HSE12 predicts that the Sr2Cu2CoO2S2 (100) surface [I4/mmm, no. 139] (3.8 Å film) (remark: doubtful: it includes the strain energy of another functional's geometry) has a surface energy per unit area of 0.7 J/m^2.
PET-OMat-S (machine-learned potential) predicts that the intermetallic Mg5AgIn4 (110) surface [P4/mmm, no. 123] (9.2 Å film) has a surface energy per unit area of 0.5 J/m^2.
r2SCAN predicts that the intermetallic MgAu7Al2 (110) surface [I4/mmm, no. 139] (4.3 Å film) has a surface energy per unit area of 0.8 J/m^2.
HSE06 predicts that the intermetallic TiNi5Cu2 (100) surface [I4/mmm, no. 139] (7.2 Å film) (remark: doubtful: it includes the strain energy of another functional's geometry) has a surface energy per unit area of 2.1 J/m^2.
HSE06 predicts that the intermetallic Nb5WMn4 (110) surface [P4/mmm, no. 123] (8.7 Å film) (remark: doubtful: it includes the strain energy of another functional's geometry) has a surface energy per unit area of 1.8 J/m^2.
PET-OMAD-S (machine-learned potential) gives the (100) face of yttrium nickel germanide YNiGe3 [Cmmm, no. 65] (4.0 Å film) a surface energy per unit area of 1.3 J/m^2.
PBEsol gives the (110) face of titanium iron cobalt antimonide Ti2FeCoSb2 [I-42d, no. 122] (4.1 Å film) a surface energy per unit area of 1.7 J/m^2.
HSE06 predicts that the intermetallic IrZnIn2 (11-20) surface [P63/mmc, no. 194] (11.1 Å film) (remark: doubtful: it includes the strain energy of another functional's geometry) has a surface energy per unit area of 1.1 J/m^2.